1. Nd3Pt2 (R-3): r²SCAN DOS at EF with SOC 0.85 per eV per atom
2. BiTi₃ (Cmcm): r²SCAN DOS at EF with SOC 0.69 per eV per atom
3. Au₈Sn (Immm): r²SCAN DOS at EF with SOC 0.33 per eV per atom
4. Se₂Te₅Y₅ (C2/m): r2SCAN+rVV10 DOS at EF with SOC 0.16 per eV per atom
5. MnSe₆Sn₂Tl₃ (C2/m): r2SCAN+rVV10 DOS at EF with SOC 0.24 per eV per atom
6. Ba3Sr2Mg2Au4 (P-3m1): r2SCAN+rVV10 DOS at EF with SOC 0.66 per eV per atom
7. As₂AuSm (Pnma): r²SCAN DOS at EF with SOC 0.11 per eV per atom
8. In2TeCl (Pmmn): r2SCAN+rVV10 DOS at EF with SOC 0.23 per eV per atom
9. Hg₅N₄ (C2/m): r2SCAN+rVV10 DOS at EF with SOC 0.013 per eV per atom
10. Co₂HfY₂ (Immm): r²SCAN DOS at EF with SOC 0.81 per eV per atom, E_coh with spin-orbit coupling 4.76 eV atom⁻¹
11. B₂Co₂Hf (I4/mmm): r²SCAN DOS at EF with SOC 0.32 per eV per atom, E_coh with spin-orbit coupling 6.16 eV atom⁻¹
12. Ni₄Pt₇Rh (P-1): r²SCAN DOS at EF with SOC 0.94 per eV per atom, E_coh with spin-orbit coupling 5.03 eV atom⁻¹
13. Cr₄CuPt₁₅ (P4/mmm): r²SCAN DOS at EF with SOC 1.20 per eV per atom, E_coh with spin-orbit coupling 5.03 eV atom⁻¹
14. La3PtAu3 (C2/m): r²SCAN DOS at EF with SOC 0.61 per eV per atom
15. AuCCoY₂ (P4/mmm): r²SCAN DOS at EF with SOC 0.43 per eV per atom
16. As₆Hf₄Ru₇ (Im-3m): r²SCAN DOS at EF with SOC 0.48 per eV per atom